Crystal & Symmetry & System & Method & Harmonic average of the effective mass of holes over crystal directions [m0] \\
\hline
ZnHgS$_{2}$ & P2$_{1}$/m, monoclinic & - & r2SCAN+rVV10 & 0.348 \\
LiS & P6$_{3}$/mmc, hexagonal & +3% biaxial strain in the (0001) plane & vdW-DF3-opt1 & 0.878 \\